Simulation summary

Crystal; Symmetry; Case; Method; Remark; Result
Ta at the coincidence interface of Mo(110) with bcc Ta(110); -; most stable site, one solute atom per 0.63 nm², matched at 9:8 surface cells, rotated by 19.5°, Ta strained by 1.1% and 1.1%; r²SCAN; "an idealized interface, with no sites tried inside the Ta; an atom of the conductor has entered the other material"; "distance between the tantalum solute and its closest molybdenum neighbor 2.73 Å; q_Bader of the Ta solute 0.60 e; volume of the Voronoi polyhedron around the Ta solute 15.9 Å3"
TiAl (titanium aluminide); P4/mmm; 1/2[1-10](111) slip; r²SCAN; "not checked against measurements; a lower, probably false magnetic state was set aside"; "unstable stacking fault energy γ_usf with in-plane relaxation also allowed 588 mJ/m²; u_max/u_slip on the γ-line, relaxed both normal to the plane and sideways 0.32"
perovskite-type BaSnO3; -; (111) film at +2% biaxial strain, space group R-3c, pseudocubic axes a ≤ b ≤ c, single domain at 0 K and fixed strain; LDA; "not checked against measurements; functionals give different space groups"; "average static permittivity ⟨εs⟩ 21.3; static εr perpendicular to the film surface 20.5; static dielectric constant along a 21.3; b-axis static k value 21.3; static dielectric constant along c 21.3"
La-doped zinc-blende Al0.75Sc0.25N (8.33% of cations replaced); -; stress-free, one quasi-random Al32Sc12La4N48 cell; r²SCAN+rVV10; -; V per cation 24.06 Å3
InGaZnO4 (IGZO); P2/m; Sb replacing Ga, with its cations ordered, net spin 1 μB at charge +1 and 0 μB at charge 0; r²SCAN + one-dimensional multiphonon theory with HSE06 coupling; "one charge is never the lowest (negative U); near or past the s-wave limit, so it only shows fast capture; such values missed their lab check badly, and real capture can be far faster"; electron capture cross section by direct multiphonon emission at room temperature for the defect in charge state +1 3.4e-14 cm²
CH3CH2CHC* on Pt(111); -; -; rev-vdW-DF2; this method missed its lab check; formation energy relative to CH4(g) and H2(g) 2.48 eV
amorphous SiO2 surface with an OH density of 4.1 nm⁻²; -; "reaction O-H* + Ru(tmm)(CO)3 → O-Ru(CO)3(tmm·H)* (Ru(tmm)(CO)3 = tricarbonyl(trimethylenemethane)ruthenium) at a full inhibitor layer of butanoic acid (bound by nPrCOOH + OH* → C4H7O2* + H2O; 3.4 per nm²), 1.45 nm² cell, gas at 10 Pa"; transition-state theory on rev-vdW-DF2//r²SCAN+rVV10; "not checked against measurements; an unconfirmed saddle; one patch of a glass that a learned potential made; the product can fall back, so it assumes a further step that takes 1 s; the slab has a lower form; with estimated vibrations"; "lg(r_net / s⁻¹) per site, competing pathways excluded, T = 150 °C -27.0; lg(r_net / s⁻¹) per site, competing pathways excluded, T = 250 °C -24.6; lg(r_net / s⁻¹) per site, competing pathways excluded, T = 350 °C -23.0"
amorphous gallium-zinc oxide (5:1 Ga:Zn); -; "O atom (neighbours Ga at 1.88 Å (which has 4 O), Ga at 1.89 Å (3 O), Ga at 1.95 Å (5 O); 3.02 Å from the defect) at an O vacancy (charge +1; the missing O was bonded to 2 Ga and 1 Zn; nearest metals Ga at 1.9 Å, Ga at 2.0 Å, Zn at 2.5 Å, Ga at 3.0 Å and Ga at 3.2 Å)"; HSE06 on r²SCAN geometries; "a learned potential made the glass; this form is never the stable one in HSE06"; "s-like net spin within the atom's PAW radius 0.008 electrons; np↑ − np↓ within the atomic PAW sphere 0.040 electrons"
SiI2CH2CHCH2 on the Ni/Si-terminated NiSi(010) surface (b < a < c setting); -; -; optB88-vdW//rev-vdW-DF2; the same calculation in rev-vdW-DF2 missed its lab check; ΔEf [CH4(g)/SiH4(g)/HI(g)/H2(g) reference] -1.62 eV
sinoite (disilicon dinitride oxide); -; H diffusing interstitially, path: the lowest for long-range travel along one line, charge -1; r²SCAN; "a rival form or path lies close; not checked against measurements"; "migration volume (positive if pressure raises the barrier) -4.1 Å3; dE_m/dε for in-plane biaxial strain, (001) plane (ε > 0 in tension) 81 meV/%; strain coefficient of the migration energy under uniaxial tension along [100] 69 meV/%"
α-alumina; R-3c; Be replacing Al, charge -1, Be relaxed off the site, no free-carrier scattering, 1e20 defects/cm³, 300 K, relaxation-time approximation; r²SCAN + T-matrix and Boltzmann transport; "this method missed its lab check on dopants that give free carriers; the defect's scattering is probably a little low"; "phonon frequency at 50% cumulative lattice thermal conductivity 4.5 THz; MFP at the 50% point of the phonon thermal conductivity accumulation function 58 nm"
amorphous oxide with a metal composition of In:Ga:Zn = 2:1:1; -; "Zn atom (bonded to 4 O; 2.33 Å from the defect) at interstitial H (charge -1; as a hydroxyl; nearest metals Zn at 2.3 Å, In at 2.6 Å, In at 2.7 Å, In at 3.0 Å and In at 3.0 Å)"; LAK on r²SCAN geometries; "such values missed their lab check; a learned potential made the glass; it may ionize in a larger cell; metals trap two of the electrons, and in HSE06 such forms are almost never as stable as charge +1"; C_Q (e²qQ/h) of ⁶⁷Zn -13.7 MHz